the gas-phase dissociative ionization e⁻ + SiH3(NCO) → SiH2(NCO)⁺ + H + 2 e⁻ / PBE0-D3(BJ)//ωB97X-D3(BJ) (remark: not checked against measurements) / thermochemical threshold energy at 0 K: 11.38 eV
SeCl⁻ + SiH3⁺ ion-pair channel of gas-phase Se(SiH3)Cl under electron impact / CCSD(T)//ωB97X-D3(BJ) (remark: not checked against measurements) / thermochemical threshold energy at 0 K: 8.64 eV
gas-phase ion-pair formation e⁻ + GaCl(OMe) → GaCl⁻ + OCH3⁺ (rearranged) + e⁻ / PBE0-D3(BJ)//ωB97X-D3(BJ) (remark: not checked against measurements) / thermochemical threshold energy at 0 K: 8.48 eV
gas-phase dissociative electron attachment e⁻ + SiMe2(SiH3) → SiMe(SiH3) + CH3⁻ / PBE0-D3(BJ)//ωB97X-D3(BJ) (remark: not checked against measurements) / thermochemical threshold energy at 0 K: 3.07 eV
SiH3⁺ + Ti(SiH3)3 + 2e⁻ fragmentation channel of gas-phase Ti(SiH3)4 under electron impact / r²SCAN-D4//ωB97X-D3(BJ) (remark: not checked against measurements) / thermochemical threshold energy at 0 K: 10.11 eV
gas-phase dissociative ionization e⁻ + Mo(NtBu)2Cl → Mo(NtBu)2⁺ + Cl + 2 e⁻ / ωB97M-V//ωB97X-D3(BJ) (remark: not checked against measurements) / thermochemical threshold energy at 0 K: 11.01 eV
dissociation of an isolated AcOH molecule into CH2C(O)OH and H⁻ upon capture of a free electron, parent molecule: acetic acid / ωB97M-V//ωB97X-D3(BJ) (remark: not checked against measurements) / thermochemical threshold energy at 0 K: 3.42 eV
gas-phase dissociative ionization e⁻ + Zn(OtBu)2 → Zn(OtBu)⁺ + OtBu + 2 e⁻ / PBE0-D3(BJ)//ωB97X-D3(BJ) (remark: not checked against measurements) / thermochemical threshold energy at 0 K: 11.50 eV
gas-phase electron-impact dissociative ionization e + Sn(O)H → SnH⁺ + O + 2e / ωB97M-V//ωB97X-D3(BJ) (remark: not checked against measurements) / thermochemical threshold energy at 0 K: 10.80 eV
dissociation of an isolated FeH(CO) molecule into Fe(CO) and H⁻ upon capture of a free electron / ωB97M-V//ωB97X-D3(BJ) (remark: not checked against measurements; a ground state's spin is unsure) / thermochemical threshold energy at 0 K: 2.51 eV
gas-phase dissociative ionization e⁻ + Rh(acac)(C2H4) → Rh(C2H4)⁺ + acac + 2 e⁻, acac: acetylacetonato / B2GP-PLYP-D3(BJ)//ωB97X-D3(BJ) (remark: not checked against measurements) / thermochemical threshold energy at 0 K: 10.74 eV
gas-phase dissociative electron attachment e⁻ + GeHMe2 → GeMe2 + H⁻ / r²SCAN-D4//ωB97X-D3(BJ) (remark: not checked against measurements; a structure keeps a stray imaginary mode) / thermochemical threshold energy at 0 K: 1.75 eV
electron-induced dipolar dissociation of gaseous W(CF3)F5 into F⁻ and rearranged W(CF3)F4⁺ / ωB97M-V//ωB97X-D3(BJ) (remark: not checked against measurements) / thermochemical threshold energy at 0 K: 10.05 eV
gas-phase electron-impact dissociative ionization e + HfHF3 → HfF3⁺ + H + 2e / PBE0-D3(BJ)//ωB97X-D3(BJ) (remark: not checked against measurements) / thermochemical threshold energy at 0 K: 11.31 eV
the gas-phase dissociative electron attachment e⁻ + TeH(SH) → Te(SH)⁻ + H / B2GP-PLYP-D3(BJ)//ωB97X-D3(BJ) (remark: not checked against measurements) / thermochemical threshold energy at 0 K: 0.51 eV
gas-phase dissociative ionization e⁻ + ReO2Me → ReO2⁺ + CH3 + 2 e⁻ / CCSD(T)//ωB97X-D3(BJ) (remark: not checked against measurements; some of this molecule's thresholds have a large triples correction; a ground state's spin is unsure) / thermochemical threshold energy at 0 K: 12.57 eV